Calculated properties

## corundum (Al₂O₃), complex formed by a substitutional Hf impurity at the Al site and a substitutional N impurity at the O site (HfAl–NO), lowest-energy configuration for each charge state
HSE06 results
remark: the supercell may bias an open shell's anisotropy; not checked against measurements
transition level above the valence band top at a hydrostatic volume change of -1.5% (+1/0): 2.149 eV
transition level above the valence band top at a hydrostatic volume change of +1.5% (+1/0): 2.148 eV
transition level above the valence band top at -2% biaxial strain in the (001) plane (+1/0): 2.113 eV
transition level above the valence band top at +2% biaxial strain in the (001) plane (+1/0): 1.990 eV
transition level above the valence band top at -1% strain under uniaxial stress along [100] in the most favourable orientation (+1/0): 2.141 eV
transition level above the valence band top at +1% strain under uniaxial stress along [100] in the most favourable orientation (+1/0): 2.133 eV

## zinc-blende GaAs [F-43m], Ga on As's site next to N on As's site, in its lowest form at each charge
HSE06 results
transition level above the valence band top at a hydrostatic volume change of -1.5% (-1/-2): 0.827 eV
transition level above the valence band top at a hydrostatic volume change of +1.5% (-1/-2): 0.796 eV
transition level above the valence band top at -2% biaxial strain in the (001) plane in the most favourable orientation (-1/-2): 0.792 eV
transition level above the valence band top at +2% biaxial strain in the (001) plane in the most favourable orientation (-1/-2): 0.721 eV
transition level above the valence band top at -1% strain under uniaxial stress along [110] in the most favourable orientation (-1/-2): 0.775 eV
transition level above the valence band top at +1% strain under uniaxial stress along [110] in the most favourable orientation (-1/-2): 0.789 eV

## monoclinic HfO₂ [P2₁/c], complex formed by a substitutional Ba impurity at the Hf site and a substitutional Ta impurity at the Hf site (BaHf–TaHf), lowest-energy configuration for each charge state
HSE06 results
remark: the spin is unsure; the pair may not be bound; the supercell may bias an open shell's anisotropy; not checked against measurements
transition level above the valence band top at a hydrostatic volume change of -1.5% (-2/-3): 5.704 eV
transition level above the valence band top at a hydrostatic volume change of +1.5% (-2/-3): 5.549 eV
transition level above the valence band top at +2% biaxial strain in the (001) plane (-2/-3): 5.485 eV
transition level above the valence band top at -1% strain under uniaxial stress along [100] (-2/-3): 5.684 eV
transition level above the valence band top at +1% strain under uniaxial stress along [100] (-2/-3): 5.569 eV